La2GaTe in Cmcm by r2SCAN (remark: without LO-TO splitting) => highest zone-center phonon 151 cm-1